{"formula": "aqueous Sc-O scission with the HF/H3O⁺ pair as the etchant (Sc(OH)2(H2O)-OSc(OH)2(H2O) cluster for Sc2O3)", "case": "3 further explicit waters, etchant at 1 mol/L, its parts already together, a path on which the metal first binds the new group", "xc": "PBE0-D3(BJ)/SMD//B3LYP-D4", "remark": "this method missed its lab check; the change with temperature is unreliable; the metal has fewer neighbors than in many solids, so may react far more easily than its film; the metal may hold too few waters; ωB97M-V's barriers on metals are below measured ones; forms with a further bridge, which can be much lower, were left out", "log10 of the Eyring rate constant per bond (s⁻¹) at 80 °C and 1 M preassociated etchant": 5.3}
{"formula": "glassy InGaZnO4", "case": "In atom (bonded to 5 O at 2.06 to 2.28 Å), defect-free, quenched sample 2", "xc": "HSE06 on r2SCAN geometries", "remark": "such values missed their lab check, which had only other elements; a learned potential made the glass; the sign means little, as η is near 1", "¹¹⁵In C_Q [MHz]": 197}
{"formula": "the gas-phase protolysis Mo(N(CH3)2)4 + HCl → Mo(N(CH3)2)3Cl + HN(CH3)2", "xc": "ωB97M-V//ωB97X-D3(BJ)", "Eckart transmission coefficient for the highest-energy transition state at 100 °C": 1, "Eckart transmission coefficient for the highest-energy transition state at 200 °C": 1, "Eckart transmission coefficient for the highest-energy transition state at 300 °C": 1, "Eckart transmission coefficient for the highest-energy transition state at 400 °C": 1}
{"formula": "tetragonal (P42/nmc) ZrO2 with Ce on 9.38% of the cation sites", "case": "stress-free, one quasi-random Zr29Ce3O64 cell", "xc": "LDA", "shortest lattice parameter of the pseudocubic cell [Å]": 5.062, "middle pseudocubic lattice parameter [Å]": 5.071, "longest cell edge in the pseudocubic setting [Å]": 5.123}
{"formula": "adsorbed HF on Mo(321)", "xc": "optB88-vdW//rev-vdW-DF2", "remark": "the same calculation in rev-vdW-DF2 missed its lab check", "E_ads (negative if bound) [eV]": -0.55}
{"formula": "amorphous phase of In-Ga-Zn-O with 1:3:2 cation stoichiometry", "case": "H atom (of a hydroxyl; nearest O at 0.971 and 2.37 Å; its O has Ga at 1.94 Å (which has 5 O), Ga at 2.00 Å (5 O)) at an O vacancy holding two H (charge +2; as one H on metal and a hydroxyl; the missing O was bonded to 1 In, 1 Ga and 2 Zn; nearest metals Ga at 1.7 Å, Zn at 2.1 Å, Zn at 2.3 Å, In at 2.8 Å and Ga at 3.5 Å)", "xc": "r²SCAN", "remark": "such values missed their lab check, which had only other elements; a learned potential made the glass", "nuclear quadrupole coupling constant C_Q of ²H [MHz]": 0.285, "ηQ": 0.10}
{"formula": "Co replacing Si at the coincidence heterointerface of CoSi(001) in the B20 structure and the N-terminated (111) face of TiN", "case": "one antisite atom per 1.15 nm², matched at 6:15 surface cells, rotated by 0°, TiN strained by 1.5% and -2.4%", "xc": "r²SCAN", "remark": "this method missed its lab check; an idealized interface, with no sites tried inside the TiN; the host has moments that may be an artifact; the interface was relaxed in a higher electronic state", "Rice–Wang ΔW_sep per antisite atom, antisite on the CoSi fracture surface (negative = embrittling) [eV]": 0.91, "change in W_sep per unit area, antisite on the CoSi side after fracture [J/m^2]": 0.13}
{"formula": "zincblende SiGe", "sg": "F-43m, #216", "case": "vacant Ge site (Va_Ge), an ordered alloy, charge -1, spin 1/2, about Cs symmetry, nucleus: Ge with 4 Si at 2.40 to 2.42 Å, 6.26 Å from the atom with the most spin", "xc": "PBEsol on HSE06 geometries", "remark": "a lower, rearranged state exists; the state is in doubt; the ground state is unsure", "local spin population from Voronoi analysis [electrons]": 0.014}
{"formula": "Ge", "case": "N–Si defect pair (N_Ge–Si_Ge), at the measured lattice, charge +1, C3v symmetry", "xc": "r²SCAN", "N-Si bond distance at the defect in the 64-site cell with one k-point [Å]": 1.912, "total magnetic moment (spin contribution) [Bohr magnetons]": 0}
{"formula": "glassy Ga2O3", "case": "O atom (bonded to 3 Ga; 3.90 Å from the defect) at interstitial H (charge -1; as H on metal; nearest metals Ga at 1.5 Å, Ga at 1.9 Å, Ga at 2.9 Å, Ga at 3.2 Å and Ga at 3.3 Å)", "xc": "HSE06 on r2SCAN geometries", "remark": "such values missed their lab check; a learned potential made the glass; usually not the lowest form at this charge", "C_Q(¹⁷O) [MHz]": 4.68}
{"formula": "gaseous MoCl2(CO)3⁺", "case": "doublet, cation of: tricarbonyldichloromolybdenum", "xc": "ωB97X-D3(BJ)", "charge on the Mo atom from Hirshfeld population analysis (HPA) [e]": 0.57, "per-atom Cl Hirshfeld charge [e]": -0.04, "lowest CO ligand charge (Hirshfeld) [e]": 0.16, "most positive Hirshfeld fragment charge of any coordinated CO [e]": 0.20, "integrated spin density on the Mo atom (Hirshfeld partitioning)": 0.72, "Hirshfeld spin population on each Cl atom": 0.11}
{"formula": "IrSi", "sg": "Pnma", "case": "Si on Ir's site paired with one Ir vacancy", "xc": "r2SCAN + transition-state theory with r2SCAN vibrations", "remark": "this method missed its lab check on diffusion in compounds; the perfect crystal would probably distort at 0 K; a lower path may exist; the crystal distorts easily, so it may depend on the cell", "log10 of the defect diffusion coefficient along the a axis in cm²/s at 300 °C": -31.8}
{"formula": "Si(100)-(2×1) slab fully I-capped at the dimers, one I per dimer atom", "case": "etch step (*Si)2(*SiI)SiI + I2(g) → (*Si)2SiI2 + *SiI2 (I2 breaking the Si-Si dimer bond), 1.18 nm² cell", "xc": "r2SCAN+rVV10", "remark": "includes the strain of a crowded layer", "zero-point vibrational energy correction to the barrier from the adsorbed state [eV]": -0.02, "difference in zero-point vibrational energy between the transition state and the separated reactants [eV]": -0.02, "zero-point correction to the adsorption energy before reaction [eV]": 0.01}
{"formula": "Cu", "sg": "Fm-3m", "case": "(111) surface, unreconstructed", "xc": "RPBE on rescaled PBEsol geometries", "remark": "not checked against measurements", "specific surface energy [J/m^2]": 1.09, "experiment": "Cu (Fm-3m): mean surface energy 1.67 J/m² (solid-vapour, used for boundary data at 1065 C)"}
{"formula": "gas-phase EI fragmentation pathway Si2F6 + e⁻ → SiF3SiF2 + F⁺ + 2e⁻", "case": "parent molecule: hexafluorodisilane", "xc": "r2SCAN-D4//ωB97X-D3(BJ)", "remark": "not checked against measurements", "thermochemical onset at 0 K [eV]": 24.20}
{"formula": "H_i in the Mo(110)-electrode/amorphous Al2O3/Mo(110)-electrode stack with 6.2 nm⁻² of excess O", "case": "3.3 Å inside the electrode from interface 1, 8.9×10¹³ per cm²", "xc": "PBEsol", "remark": "one site in one model; not checked against measurements", "defect formation energy at the electrode Fermi level, referenced to H2 molecules [eV]": 0.23}